## W replacing In, plus added H, near the interface of an amorphous HfO2 layer on amorphous In3GaZn2O8, at a depth of 1.3 Å in amorphous In3GaZn2O8 from interface 1
TASK results
remark: one site in one model; a metastable level in HSE06; the glass itself may hold the carrier; includes a wider rearrangement of the stack; the same calculation in HSE06 missed its lab check
(+2/+1) charge transition level above the a-In3GaZn2O8 VBM: 1.80 eV

## H_i near the a-Al2O3/a-In3GaZn2O8 interface, within amorphous In3GaZn2O8, 2.8 Å off interface 1, attached to 1 O in charge state q = +1, to 1 In and 1 Zn in charge state q = -1
HISS results
remark: one site in one model; one charge is only metastable; its depth differs with its charge; the same calculation in HSE06 missed its lab check
(+1/0) charge transition level above the a-In3GaZn2O8 VBM: 5.52 eV